Calculated properties

rhombohedral InGaTe3 (R32) | MACE-MPA-0 (machine-learned potential) | energy of formation -0.18 eV per atom
3R-MoSSe | GGA-PBE (remark: doubtful: it includes the strain energy of another functional's geometry) | energy of formation -0.75 eV per atom
orthorhombic TbYVC2 (Pnma) | GGA-PBE | energy of formation -0.31 eV per atom
ScAlN2 (P4/mmm) | GGA-PBEsol | energy of formation -1.82 eV per atom
orthorhombic TiSnAs2Se2 (Imm2) | GGA-PBE | energy of formation -0.37 eV per atom
cubic vanadium monophosphide (VP) (Fm-3m) | RPBE (remark: doubtful) | energy of formation -0.46 eV per atom [experiment: VP (P63/mmc): formation enthalpy -255.2 kJ/mol, or -1.322 eV/atom (298 K, relative to red phosphorus)]
breithauptite (nickel monoantimonide), relaxed from P63/mmc | GGA-PBE | energy of formation -0.27 eV per atom [experiment: formation enthalpy -66.2 kJ/mol (γ)]
tetragonal Mg4CdS5 (I-4m2) | GGA-PBEsol | energy of formation -1.25 eV per atom
orthorhombic NbWO4 (Cmmm) | GGA-PBE | energy of formation -2.19 eV per atom
cubic rubidium fluoride (RbF) (Pm-3m) | GGA-PBE | energy of formation -2.55 eV per atom [experiment: RbF (Fm-3m): formation enthalpy -549 kJ/mol (298 K)]
tetragonal Cd5Se2Te3 (I-4m2) | GGA-PBE | energy of formation -0.50 eV per atom
tetragonal Tm5NiBi9 (P4/n) | GGA-PBE | energy of formation -0.41 eV per atom